* distorted form of the adsorbate-free c-TaN(100) surface, surface Ta atom (bonded to 5 N, and to C of the adsorbate; 2.6 Å below the adsorbate-free surface's top heavy atom) beside reacted CF (split into C (on N and Ta) and F (on Ta)), areal coverage of 0.65 per square nanometer: r²SCAN ΔSCF on r²SCAN+rVV10 geometries (remark: its lab check passed, but had no case like this; the thin slab distorts; the surface is metastable, as it has a lower form; the slab is probably too thin, so it may be 0.4 eV off; other products may be lower) Ta 4f7/2 CLS relative to the substrate component -0.60 eV, initial-state Ta 4f7/2 chemical shift referenced to the substrate signal -0.86 eV, final-state (screening) contribution to the Ta 4f7/2 binding energy shift from the substrate line 0.26 eV